First-principles data

amorphous SiO2 with 4.1 OH/nm², reaction O-[C3H9Si]* + InMe3 → O-InMe2* + [C3H9Si]Me (InMe3 = trimethylindium) at a full inhibitor layer of (dimethylamino)trimethylsilane (bound by SiMe3(NMe2) + H* → SiC3H9* + C2H7N; 2.8 per nm²), simulation cell cross-section 1.45 nm²
functional: r2SCAN+rVV10
remark: one patch of a glass that a learned potential made; the slab has a lower form
reacting Si-C distance at the transition state: 2.35 Å
reacting In-O distance at the transition state: 2.42 Å
reacting Si-O distance at the transition state: 1.93 Å
reacting In-C distance at the transition state: 2.33 Å

amorphous Al2O3 with 7.2 OH/nm², reaction O-[C3H9Si]* + Ru(EtCp)2 → O-Ru(EtCp)* + [C3H9Si]EtCp (Ru(EtCp)2 = bis(ethylcyclopentadienyl)ruthenium) at a full inhibitor layer of (dimethylamino)trimethylsilane (bound by SiMe3(NMe2) + H* → SiC3H9* + C2H7N; 2.7 per nm²), less one molecule per cell,, simulation cell cross-section 1.11 nm²
functional: r2SCAN+rVV10
remark: one patch of a glass that a learned potential made; the slab has a lower form
reacting Si-C distance at the transition state: 2.22 Å
reacting Ru-O distance at the transition state: 2.18 Å
reacting Si-O distance at the transition state: 1.80 Å
transition-state Ru···C separation, minimum of 5 reacting pairs: 2.15 Å
TS Ru–C distance (reacting, longest of 5): 2.96 Å